When monoclinic ordered In0.25Ga0.25Al0.5N (Pm) (+2% biaxial strain parallel to (001)) is calculated with DFT (PBE), the electron effective mass is 0.19 m_e. We ran DFT (PBEsol) on Sn3Ge2SiN8 (C2/m) (+1% uniaxial strain along [001]) (remark: doubtful) and found that its hole mass (harmonic mean over directions) is 0.936 m_e. We ran PET-MAD-S 1.6+D3(BJ) (machine-learned potential) on YScN2 (C2/m) and found that its volume is 12.9 Å³/atom. We ran DFT-LDA on monoclinic LaSbO3 (P2_1/m) (in the unit cell of LaAsO3) and found that its calculated smallest direct gap is 1.389 eV. When a 2D sheet of Sb2SeTe2 is calculated with DFT (PBE), the electron affinity is 4.38 eV. We ran HSE06@PBE on gallium nitride ((0001)-plane biaxial strain: +3%, cell clamped out of plane) and found that its calculated smallest direct gap is 2.404 eV. When unstrained GaN (hexagonal, P63mc) is measured, the band gap is 3.5 eV (0 K). We ran DFT (PBEsol) on hexagonal-diamond germanium (P6_3/mmc) and found that its lowest optical phonon at the zone centre (negative if imaginary) is 48.74 cm⁻¹. When rhombohedral ordered AgTa0.5Nb0.5O3 (R-3) (+1% [0001] uniaxial strain) is calculated with DFT (PBEsol), the mean transverse strain is -0.357 %.